At the BEEF-vdW on rev-vdW-DF2 geometries level, an ordered monolayer of the amine C12H27N (R-NH2 → RNH2*, R = dodecyl) on clean alpha-Al2O3 (0001) (remark: not checked against measurements; a small difference, which magnifies errors) shows a reaction energy ΔEr per molecule inserted into the monolayer (from 2.56 to 3.41 molecules/nm², negative if downhill) of -1.7 eV and a reaction energy ΔEr per molecule inserted into the monolayer (from 3.41 to 5.11 molecules/nm², negative if downhill) of -0.9 eV.
According to optB88-vdW//r2SCAN+rVV10, an inhibitor layer of phenol (bound by phenol + OH* → C6H5O* + H2O) on amorphous SiO2 with 4.1 OH per nm² (1.45 nm² cell) (remark: r2SCAN+rVV10 missed its lab check on layers' densities and losses; one patch of a glass that a learned potential made; the slab has a lower form; this layer may not form) has a ΔE per molecule added, θ = 0 → 0.7 nm⁻² of -0.41 eV, a ΔE per molecule added, θ = 0.7 → 1.4 nm⁻² of -0.22 eV, a ΔE per molecule added, θ = 1.4 → 2.1 nm⁻² of -0.13 eV, a ΔE per molecule added, θ = 2.1 → 2.8 nm⁻² of -0.43 eV, a ΔE per molecule added, θ = 2.8 → 3.4 nm⁻² of -0.37 eV and a ΔE per molecule added, θ = 3.4 → 4.1 nm⁻² of 0.06 eV.